Calculated properties

r²SCAN gives Zr4Co2Cd2In3 (space group Pbam, orthorhombic) a bulk modulus of 97 GPa.

r²SCAN predicts that ordered Cd0.75Zn0.25Se (space group P-43m, cubic) has a bulk modulus of 55 GPa.

r2SCAN+rVV10 predicts that tetragonal spinel Cu2GeO4 has a bulk modulus of 124 GPa.

r²SCAN predicts that BaSrInSbO6 (space group F-43m, cubic) has a bulk modulus of 153 GPa.